Simulation summary

crystal & symmetry & system & method & remark & result & observed \\
\hline
tetragonal dinickel boride & I4/mcm & (1 0 1) face, 8.1 Å thick layer & PBE & - & average nearest-neighbor distance 2.045 Å; slab thickness d between the centres of the outermost atoms 6.833 Å; minimum interatomic distance 1.986 Å & - \\
InGaAl2P4 & P-42m & Pb substituting for In, 1 in 4 & PBE+D3 & doubtful: it includes the strain energy of another functional's geometry & ΔE_sub 1.7 eV & - \\
monoclinic S6SnTiV & Cm & nanosheet, 2-layer stack & PBE+D3(BJ) & - & net spin moment 0.1 μB per atom & - \\
indium(III) nitride & - & film with its surfaces parallel to the (110) planes, approximately 11 Å thick, with Ga on the outermost In sites & PBEsol & - & computed electronic band gap 0.4 eV & - \\
orpiment (diarsenic trisulfide) & - & nanosheet, 1 monolayer & HSE06@PBE & - & computed Eg^dir 3.334 eV & bulk As2S3 (phase not stated): smallest direct gap = 2.9 eV (single crystal, 10 K, strong direct-transition edge, optical absorption) \\
rhombohedral AlCr2O6V & R3 & - & PET-OMat-S (machine-learned potential) & not the ground state & atomic volume 10 A^3/atom & - \\
orthorhombic O3PbRb2 & Cmc21 & Sn_Pb, sublattice concentration 1/6 & PET-OMat-S (machine-learned potential) & - & ΔE_sub -2.2 eV & - \\
Nb2W2S7Se & Pm & - & GFN1-xTB (tight binding) & - & atomic volume 17 A^3/atom & - \\
Zr2Au & I4/mmm & (100) surface, 9.9 Å film & rev-vdW-DF2 & - & computed electronic band gap 0.0 eV & - \\
cubic Au2LaSn & Fm-3m & (1 1 0) face, 7.7 Å thick layer & PBE & - & density of states within about 0.2 eV of the Fermi energy 0.523 states/eV per atom & - \\
wurtzite AlAs & P63mc & - & LDA & - & length of lattice vector a 3.983 Å; c-axis length 6.547 Å & - \\
MgZn7O8 & Pm & Cu substituting for Zn (site 7 of 7), 14.3% Cu & r²SCAN & - & total magnetic moment per cell 1 μB; maximum local spin moment 0.632 μB & - \\
rock-salt barium monotelluride & - & (1 1 0) face, 22.6 Å thick layer & PBE & - & IP 4.0 eV & BaTe (cubic, Fm-3m): ionisation energy = 4.8 eV (298 K, photoelectric threshold) \\
hexagonal Rh3W & P63/mmc & (0001) face, 4.3 Å thick layer & PBEsol & - & density of states within about 0.2 eV of the Fermi energy 1.331 states/eV per atom & - \\
hexagonal Al6LuTh & P-6m2 & neutral V_Al (12-fold site), supercell size: 24 atoms & r2SCAN+SOC & - & density of states within about 0.4 eV of the Fermi energy 0.342 states/eV per atom & - \\
CrB-type CaSi & Cmcm & (001) surface, 13.5 Å film & PET-MAD-S 1.6 (machine-learned potential) & - & surface energy 0.9 J/m² & - \\
trigonal Al3As2P & P3m1 & (11-20) face, 5.9 Å thick layer & PBE & - & IP 5.5 eV & - \\
tetragonal ordered Sr1.5Ca0.5PbTiO6 & P-4 & - & PBE & - & average electron effective mass 0.40 m_e & - \\
cubic C3GeSi4 & P-43m & Ga_Si, 6.25% Ga-doped & PBE & doubtful & average distance from the dopant site to its 4 nearest neighbors 2.166 Å & - \\
Ni & Fm-3m & (311) surface, 14.5 Å film & LDA & - & density of states within about 0.2 eV of the Fermi energy 1.703 states/eV per atom; DOS spin polarization near EF -77.90 %; maximum local spin moment 0.684 μB & - \\
trigonal ordered Hg0.5Zn0.5S0.5Se0.5 & P3m1 & (11-20) face, 8.1 Å thick layer & PBEsol & - & surface energy 0.2 J/m² & - \\
orthorhombic ordered Ge0.5Si0.5O2 & Cmmm & (1 0 0) face, 6.1 Å thick layer & PBEsol+D3(BJ) & - & electron affinity χ 5.2 eV & - \\
cubic double perovskite Ba2CaMoO6 & - & (1 1 0) face, 8.8 Å thick layer & PW91 & - & computed Eg^dir 1.859 eV & - \\
tetragonal Co2FeMn & P4mm & - & MEAM (force field) & - & GH 62.67 GPa; VRH Young's modulus 168.5 GPa; elastic stiffness coefficient c11 280.9 GPa; elastic stiffness coefficient c12 103.9 GPa; elastic stiffness coefficient c13 157.9 GPa; elastic stiffness coefficient c33 223.2 GPa & - \\